Task: estimate the transition-state theory on rev-vdW-DF2//r²SCAN+rVV10 result for RuO4 adsorbed on a full inhibitor layer of octylphosphonic acid (bound by OctPO3H2 + OH* → PC8H18O3* + H2O; 0.7 per nm²) on methylated amorphous SiO₂ with 2.8 Si-CH₃/nm² and 1.4 OH/nm² (model of SiOCH) (10 Pa gas pressure, 1.45 nm² cell) (remark: not checked against measurements; one patch of a glass that a learned potential made; the slab may have a lower form; with estimated vibrations).
Answer: log10 of the equilibrium fractional coverage of the molecular (non-dissociated) precursor state at 250 °C, ignoring its reactions -9.4

Task: estimate the PBE0-D3(BJ)//ωB97X-D3(BJ) result for the gas-phase dissociative electron attachment e⁻ + ZnEtPh → ZnEt + Ph⁻ (remark: not checked against measurements).
Answer: 0 K thermochemical threshold energy 2.41 eV

Task: estimate the HSE06 result for an interstitial potassium atom in tetragonal ZrO₂ (remark: a lower state may be missing; the carriers may be the host's own; this method missed its lab check on levels).
Answer: zero-phonon line for hole capture in charge state 0 5.08 eV, Franck–Condon shift for hole capture at charge 0 0.45 eV, mean phonon energy Eph for capture of a hole by the 0 charge state 75 meV, Huang–Rhys factor (lower bound) for hole capture in the 0 charge state 6.0, classical hole capture barrier (q = 0) 11.91 eV and emission peak energy for radiative hole capture in charge state 0 4.63 eV

Task: estimate the B3LYP-D4/C-PCM result for the sixth transition state in the aqueous cleavage of the Ge-O bond of GeCl3-OGeH3 (a cluster model of GeO2) by H2O2 (keeping its O-O bond) (3 further explicit waters, etchant at 1 mol/L, associative path; at this point: H transfer).
Answer: internuclear distance of the scissile Ge–O bond to the leaving group 2.029 Å and modulus of the imaginary frequency ωi 331 cm-1

Q: What does r²SCAN+rVV10 give for a Cl atom (in Cl2Si; bonded to Si, and to Ru of the surface) of reacted Si2Cl6 (split into ClSi (on Ru), 3 × Cl (on Ru) and Cl2Si (on Ru)) on adsorbate-free Ru(0001) (coverage = 0.99/nm2) (remark: other products may be lower)?
A: The d_Cl-Si is 2.18 Å, the chlorine–ruthenium bond distance to the surface is 2.55 Å and the height above the topmost non-hydrogen atom of the adsorbate-free surface is 2.6 Å.

Q: What does HSE06 (partly with r²SCAN force constants) + T-matrix and Boltzmann transport give for interstitial Al in C [Fd-3m] (charge -1, no free-carrier scattering, 1e20 defects/cm³) (remark: the same calculation in r2SCAN missed its lab check on dopants that give free carriers; from a small supercell, whose images affect the defect strongly)?
A: The LTC at room temperature with the defect modelled as massless and altering only the interatomic force constants is 658 W/m·K.

Q: What does r2SCAN give for an O atom (bonded to 3 In; 3.22 Å from the defect) at an O vacancy (charge 0; the missing O was bonded to 3 In and 1 Ga; nearest metals In at 1.5 Å, Ga at 1.8 Å, In at 2.6 Å, In at 2.7 Å and Ga at 3.2 Å) in amorphous InGaZnO4 of low density (5.53 g/cm³) (remark: not checked against measurements; a learned potential made the glass; includes a lasting rearrangement of the glass; with the core hole its sign may differ)?
A: The initial-state ΔBE(O 1s) vs. the O mean in the defect-free film is -0.37 eV and the initial-state oxygen 1s core-electron binding energy minus that of the same atom without the defect is 0.04 eV.

Q: What does ωB97M-V/SMD//B3LYP-D4 with no outer waters give for [CoF(H₂O)₅]+ in aqueous media (octahedral, S = 3/2)?
A: The Co–F Wiberg bond index is 0.25 and the Co–OH₂ bond order (Wiberg) is 0.14.

Task: estimate the CCSD(T)//ωB97X-D3(BJ) result for the vapor-phase conversion of BBr₃ and AlH₃ into BHBr₂ and AlH₂Br by exchange of ligands (remark: not checked against measurements; its basis overbinds saddles with such heavy atoms, so the barrier is probably too low).
Answer: singlet TS enthalpy at 298 K with respect to the isolated reactants (step 2 of 2) -109.4 kJ/mol

Task: estimate the r2SCAN result for a complex of an interstitial hydrogen atom and a tungsten vacancy in 2H-WSe₂ (2H polytype, at the measured lattice, charge -1, C2v symmetry, local vibrational mode: the 2nd highest of 3) (remark: the ground state's spin is unsure; may depend on the cell's size and k-points).
Answer: fractional contribution of the defect's hydrogen atom to the kinetic energy of the mode 0.99 and inclination to the c axis of the motion of the hydrogen atom in the defect 90 deg

Task: estimate the r²SCAN ΔSCF on r²SCAN+rVV10 geometries result for a Cl atom (bonded to Al and 2 Ru of the surface; one of 2 alike) of reacted SOCl2 (split into OS (on Al and Ru) and 2 × Cl (on Al and Ru)) on bare RuAl(110) (coverage 1.00 per nm²) (remark: not checked against measurements; other products may be lower).
Answer: Cl 2p3/2 core-level shift (CLS) from Cl bound to S in gas-phase SOCl₂ after conversion to the vacuum scale by adding the adsorbate-free surface's work function -2.85 eV, initial-state contribution to the Cl 2p3/2 core-level shift relative to Cl bonded to S in gas-phase SOCl₂, with the work function of the adsorbate-free surface added -0.07 eV and Cl 2p3/2 final-state shift (screening part only) vs. S-bonded Cl in SOCl₂(g), after adding the adsorbate-free surface work function -2.78 eV

Q: What does PBEsol on HSE06 geometries give for nitrogen on the oxygen site in wurtzite ZnO [No. 186] (spin-1 center in the +1 charge state, symmetry close to C1) (remark: such values missed their lab check; this charge is never the stable one; not corrected for spin contamination)?
A: The spin-spin contribution to the zero-field splitting D is 15642 MHz and the magnitude of the spin-spin contribution to the fine-structure parameter E is 484 MHz.